Simulation summary

Calculations on Sb on Si's site in 3C-SiC in F-43m (in the growth that favours it most) with r2SCAN with HSE06 band edges (remark: further charges may be stable) yield a charge-state +1 formation energy (EF at the VB maximum) of 1.43 eV and a charge-state 0 formation energy (EF at the VB maximum) of 3.61 eV. With r2SCAN with HSE06 band edges, we obtain for Va_Te in In6TeO12 in R-3 (growth conditions giving the lowest defect formation energy) (remark: further charges may be stable) a charge-state -2 formation energy (EF at the VB maximum) of 13.47 eV, a charge-state -3 formation energy (EF at the VB maximum) of 16.58 eV and a charge-state -4 formation energy (EF at the VB maximum) of 20.00 eV. Calculations on Li on Ca's site in Ca3MgO4 in Cmmm (site 2a at 0 0 0, in the growth that favours it most) with r2SCAN with HSE06 band edges yield a defect formation energy at mid-gap of -0.77 eV. Calculations on a disordered solid solution of Mn0.125Sn0.875S in Pnma with r2SCAN+rVV10 yield an average sphere-integrated spin moment magnitude per Mn atom of 4.20 Bohr magnetons. With HSE06 hybrid DFT, we obtain for the (110) surface of Sb2O3 in Pccn (ending in Sb over O, from the bulk band edges) an E_vac − E_CBM of 2.44 eV. Calculations on a dilute V dopant in epsilon-iron monosilicide in P2_13 with r2SCAN meta-GGA (remark: it replaces Fe) yield an enthalpy of solution at saturation of 0.58 eV, a volume difference relative to the pure host of 3.6 Å³ per solute atom and a μ_solute of 0.9 Bohr magnetons. Calculations on the N_O–Sn_Ga pair in IGZO (InGaZnO4) in P2/m (ordered alloy) with r2SCAN meta-GGA yield an E(0/+1) - E_VBM of 0.51 eV. With r2SCAN meta-GGA, we obtain for the (010) Cs4Zn3F10 surface in Cmce (CsF-terminated, with Zn beneath) a directionally averaged tensile surface stress of 0.2 N/m.